Calculated properties

* Hg2ZnTeS2 (Imm2), (100) surface, 4.3 Å film: hybrid DFT (HSE06) calculated minimum vertical band gap 2.506 eV
* ordered Sn₀.₅Ge₀.₅S₀.₅Se₀.₅ (P2₁/m): rev-vdW-DF2 calculated minimum vertical band gap 0.939 eV